We ran LAK on CuAu-type NbIr and found that its density of states within about 0.4 eV of the Fermi level is 0.812 states/eV per atom.

We ran r²SCAN on a neutral vacant Pd site (next to 2 Pd) in Sr3Pd3Si (P-1, triclinic) (supercell of 28 atoms) and found that its density of states within about 0.4 eV of the Fermi level is 0.475 states/eV per atom.

When a substitutional Ge impurity at the Sc site in rock-salt ScSe (Fm-3m, cubic) (1 out of 16) is calculated with PBEsol, the density of states within about 0.4 eV of the Fermi level is 0.580 states/eV per atom.

When Mo substituting for Zr (14-fold site) in Zr3GeN (Cmcm) (1 in 18) is calculated with PBEsol, the density of states within about 0.4 eV of the Fermi level is 0.460 states/eV per atom.

When AuCu5Sn4 (P1) is calculated with r2SCAN+D3(BJ)-ATM, the density of states within about 0.4 eV of the Fermi level is 0.296 states/eV per atom.

When a neutral vacant Co site (next to 10 Co and 2 Pt) in Co8Pt (I4/mmm, tetragonal) (supercell of 27 atoms) is calculated with HSE06 (remark: doubtful: the cells may be in different spin or electronic states, so their differences needn't come from the stated change), the density of states within about 0.4 eV of the Fermi level is 0.288 states/eV per atom, the spin polarisation near the Fermi level is -34.33 %, the net spin moment of the cell is 46.33 μB and the largest spin moment on one atom is 2.240 μB.

We ran PBEsol on a substitutional Fe impurity at the Cu site (site 2 of 2) in pseudolyonsite (Cu3V2O8) (1 out of 6) (remark: not the ground state; doubtful: the moment doesn't fit the electron count, so bands are partly filled on this k-mesh) and found that its density of states within about 0.4 eV of the Fermi level is 0.308 states/eV per atom, its spin polarisation near the Fermi level is -44.48 %, its net spin moment of the cell is 8.823 μB and its largest spin moment on one atom is 3.646 μB.

When a neutral O vacancy (6-fold site) in BaNi2Sn2O7 (I4/mmm) (24-atom cell) is calculated with PBEsol (remark: not the ground state), the density of states within about 0.4 eV of the Fermi level is 0.182 states/eV per atom, the spin polarisation near the Fermi level is -19.56 %, the net spin moment of the cell is 7.696 μB and the largest spin moment on one atom is 1.527 μB.